Computed values

| formula | symmetry | system | method | remark | result |
|---|---|---|---|---|---|
| N₂O on aminated monoclinic HfO₂(001) bearing 3.8 nm⁻² bridging NH₂ and 3.8 nm⁻² bridging OH | - | molecular adsorbate, areal density 0.95 nm⁻² | RPBE-D3//r2SCAN+rVV10 | not checked against measurements; the surface is metastable, as it has a lower form | adsorption energy (negative if bound) -0.22 eV |
| amorphous gallium zinc oxide with an atomic Ga:Zn ratio of 5:1 | - | 15 O atoms (those within 4 Å of the defect) at an O vacancy holding one H (charge -1; as H on metal; the missing O was bonded to 3 Ga; nearest metals Ga at 1.5 Å, Ga at 1.5 Å, Ga at 1.8 Å, Ga at 3.3 Å and Ga at 3.5 Å) | DFT (r2SCAN) | not checked against measurements; a learned potential made the glass; metals trap two of the electrons; without the cell's charged background, about 0.2 eV higher per unit of positive charge | mean initial-state O 1s binding-energy shift (relative to the same atoms without the defect) -0.18 eV |
| GaN | P63mc | ordered alloy with Sc on 1 of 6 Ga sites, wurtzite structure, neutral Ga5ScN6 cell of symmetry P31m, in shear on (10-10) along [-12-10], other stresses relaxed | DFT (r2SCAN) | - | strain energy (at 21% shear strain) 126.2 meV/atom; strain energy (at 24.5% shear strain) 163.7 meV/atom; strain energy (at 26.3% shear strain) 183.2 meV/atom; strain energy (at 28% shear strain) 202.1 meV/atom; strain energy (at 29.8% shear strain) 221.0 meV/atom; strain energy (at 31.5% shear strain) 239.4 meV/atom |
| Mg3CdTe4 | P-43m | Sc on Cd's site, an ordered alloy | DD-RSH-CAM | - | distance from the Sc atom to its nearest neighbour, Te (charge 0) 2.90 Å; displacement of the Sc atom from the lattice site (charge 0) 0.01 Å |
| NiSi | Pnma | I bound to the Ni vacancy, I coordination: 5 Ni + 4 Si, one Si shifted from Si site to Ni site, includes vacancy creation, reference states: gaseous I2 for I, pure element for removed Ni | DFT (r2SCAN) | not checked against measurements | solution energy (without zero-point energy) 6.77 eV; solution energy (with zero-point energy) 6.79 eV |
| polar orthorhombic (Pca21) ZrO2 with Y on 12.5% of the cation sites and compensating vacancies on 3.12% of the O sites | - | (111) film at 0% biaxial strain, one quasi-random Zr28Y4O62 cell, uniform polarization reversal through the tetragonal structure | HSE06 on r2SCAN+rVV10 geometries | not checked against measurements; a more distorted form of the stress-free polar phase is lower; the reversed state isn't stable | barrier to reach the tetragonal phase 6.9 meV per formula unit |
| rutile SnO2 | P42/mnm | In on Sn's site, net spin 2 μB at charge +1 and 1 μB at charge 0 | DD-r2SCAN | from an extrapolated curve; such values missed their lab check | relaxation energy (charge +1, from the geometry of charge 0) 1.26 eV; Huang Rhys factor (charge +1, from the geometry of charge 0) 42 |
| gaseous VCl3(NiPr2) | - | name: trichloro(diisopropylamido)vanadium | G0W0@ωB97X-D3(BJ)//ωB97X-D3(BJ) | not checked against measurements | binding energy of occupied level 13 (counted from the highest, with levels of like energy grouped) 12.7 eV; binding energy of occupied level 14 (counted from the highest, with levels of like energy grouped) 12.8 eV; binding energy of occupied level 15 (counted from the highest, with levels of like energy grouped) 13.0 eV; binding energy of occupied level 16 (counted from the highest, with levels of like energy grouped) 13.3 eV; binding energy of occupied level 17 (counted from the highest, with levels of like energy grouped) 13.3 eV; binding energy of occupied level 18 (counted from the highest, with levels of like energy grouped) 13.4 eV |